DFT results

Task: estimate the r2SCAN+rVV10 result for the point defect Co(Cu) (next to 4 Cu, 2 Ge and 6 Zn) in Cu₆Zn₅Ge [P2/m] (1 in 12) (remark: doubtful: the cells may differ in a second way, such as a distortion that only some of them made, so their differences needn't come from the stated change).
Answer: substitution energy E_sub 0.19 eV

Task: estimate the r²SCAN result for Cs₂IBr₃ [Cm].
Answer: bulk modulus K 9 GPa

Q: What does HISS give for a MgScZr(001) slab [P4/nmm] (13.4 Å film)?
A: The electron work function is 3.09 eV.

Task: estimate the SevenNet-l3i5 (machine-learned potential) result for Te substituting for Cl in Ag2ClF2 [Fddd] (1 in 6).
Answer: substitution energy E_sub 0.41 eV